First-principles data

| Crystal | Space group | Case | Theory | Remark | Result |
|---|---|---|---|---|---|
| Aurivillius-phase strontium bismuth tantalum oxide | Cmc2_1, No. 36 | substitutional B impurity at the Sr site | r2SCAN with HSE06 band edges + a hydrogenic model with r2SCAN's band mass | the host's gap is unsure; this method missed its lab check | trap level E_t − E_v (0/+1) 3.77 eV; donor ionization energy (0/+1) 0.00 eV |
| hafnium(IV) silicate (HfSiO4) | I4_1/amd, No. 141 | Ta in an interstitial position | r2SCAN with HSE06 band edges | a lower state may be missing; spin-orbit coupling matters here, and is left out; less sure for a partly filled d or f shell; an unsure finite-size correction; the host's gap may be too narrow | trap level E_t − E_v (+4/+5) 2.18 eV; trap depth E_c − E_t (+4/+5) 5.06 eV; trap level E_t − E_v (+3/+4) 2.89 eV; trap depth E_c − E_t (+3/+4) 4.35 eV; trap level E_t − E_v (+2/+3) 3.79 eV; trap depth E_c − E_t (+2/+3) 3.46 eV |
| lead zirconate titanate 50/50 (Pb2ZrTiO6) | R3m, No. 160 | Pd in an interstitial position | DD-RSH-CAM | a lower state may be missing; less sure for a partly filled d or f shell; this method missed its lab check | trap level E_t − E_v (0/+1) 3.11 eV; donor ionization energy (0/+1) 1.31 eV |
| MgSe2Zn | P-4m2, No. 115 | substitutional Cu impurity at the Mg site, ordered alloy | HSE06 | less sure for a partly filled d or f shell; the host's gap may be too narrow; this method missed its lab check | acceptor ionization energy (-1/0) 1.10 eV; trap depth E_c − E_t (-1/0) 1.84 eV |